First-principles data

[PBEsol] barium vanadium trisulfide, (110)-cut slab, about 11 Å thick, with O for the outermost S: DOS near EF (about ±0.2 eV) = 0.497 states/eV per atom, spin polarisation near the Fermi level = 68.06 %, maximum local spin moment = 0.444 μ_B
[r2SCAN] BaPb3Cu4Te8 in I4mm: formation energy per atom = -0.41 eV per atom
[r2SCAN] CaIrO4 in P21/c, (010) surface, 10.3 Å film (remark: doubtful): surface energy σ = 0.91 J/m2
[r2SCAN] BaCaCdAs2 in Cmc2_1, (100)-oriented surface, 4.4 Å film: surface energy σ = 0.76 J/m2
[PBEsol] Sr4RuFe3O12 in P4/mmm, neutral strontium vacancy (V_Sr), 40-atom cell, from the pure elements (remark: doubtful): ΔEf = 6.84 eV
[HSE06] molybdenum diarsenide in C2/m, (010)-oriented surface, 4.9 Å film (remark: doubtful: it includes the strain energy of another functional's geometry): surface energy σ = 1.63 J/m2
[HSE06] V4W5 in C2/m, (001)-oriented surface, 13.0 Å film: calculated band gap = 0.00 eV
[r2SCAN+rVV10] TiPd3 in I4/mmm, (100)-oriented surface, 5.8 Å film: vacuum work function = 4.56 eV
[LDA] BiSO3F in P2_1/m (remark: doubtful: it includes the strain energy of another functional's geometry): formation energy per atom = -1.78 eV per atom
[PBEsol] CoRhAs2 in P2_1/m: atomic volume = 14.1 Å3/atom
[r2SCAN+rVV10+SOC] Pb6S5Te in C2/m, neutral lead vacancy (V_Pb) (site 1 of 2), 36-atom cell, from the pure elements (remark: doubtful: it includes the strain energy of another functional's geometry): ΔEf = 2.23 eV
[rev-vdW-DF2] NbMoRuC in P-6m2, (11-20)-oriented surface, 7.5 Å film (remark: doubtful: it includes the strain energy of another functional's geometry): surface energy σ = 2.89 J/m2
[HSE06] ScNbSi in P4/nmm, (100)-oriented surface, 9.6 Å film: vacuum work function = 3.83 eV
[MS0] yttrium hypocarbide, (001)-cut slab, about 8 Å thick, with Lu for the outermost Y: calculated band gap = 0.00 eV
[r2SCAN] TlSbO4 in Cmmm, (100)-oriented surface, 3.4 Å film: vacuum work function = 6.37 eV
[SG4] Nb4NiInC2 in P-6m2, (11-20) surface, 7.8 Å film (remark: doubtful: it includes the strain energy of another functional's geometry): surface energy σ = 2.67 J/m2